Calculated properties

| crystal | method | remark | segregation energy from its most stable site in bulk W (negative if bound) [eV] |
|---|---|---|---|
| in-plane diffusion of O in the Σ3 (111)/[1-10] symmetric tilt GB of BCC W | DFT (PBEsol) | the same calculation in r2SCAN missed its lab check | -3.56 |